Computed values

Q: What does LAK on r²SCAN geometries give for an O atom (bonded to 4 Zn at 1.95 to 2.02 Å) in amorphous GaZnO_x (Ga/Zn = 1/2) (quenched sample no. 2, free of defects) (remark: such values missed their lab check; a learned potential made the glass)?
A: The quadrupole coupling C_Q of ¹⁷O is 3.72 MHz.